Computed values

r²SCAN+U+rVV10 run on PbMnGeO4 (space group Pnma) finished: volume per atom = 13.7 Å3/atom